Q: What does PBEsol give for hcp cadmium [P63/mmc] (under an applied pressure of 1 GPa)?
A: The DOS near E_F (about ±0.2 eV) is 0.273 states/eV per atom.

Q: What does r2SCAN give for hexagonal diamond Si [P63/mmc] (+3% biaxial strain in the (10-10) plane)?
A: The cell length c is 6.526 Å, the calculated density is 2.212 g/cc, the mean nearest-neighbour (NN) spacing is 2.361 Å, the shortest Si–X distance (X in the first shell) is 2.361 Å, the distance from Si to its farthest first-shell neighbor is 2.429 Å and the strain perpendicular to the (10-10) plane is -1.198 %.
Experiment gives unstrained Si (α) a density of 2.33 g/cm³ (298 K). Experiment gives unstrained Si (δ-Si, α-La type, P63/mmc) a = 3.8, c = 6.28 Å (decompressed from β-Si).

Task: estimate the PBEsol result for villiaumite (sodium fluoride).
Answer: E_form -2.70 eV per atom
When it is measured, the formation enthalpy is -573.6 kJ/mol (villiaumite, 298 K).

Q: What does PBEsol give for TaVMoP3 [P3m1]?
A: The DOS near E_F (about ±0.2 eV) is 0.410 states/eV per atom, the VRH shear modulus G is 135.4 GPa, the Hill Young's modulus E_H is 334.9 GPa, the elastic stiffness coefficient c11 is 317.0 GPa, the elastic stiffness coefficient c12 is 109.1 GPa and the elastic stiffness coefficient c13 is 168.0 GPa.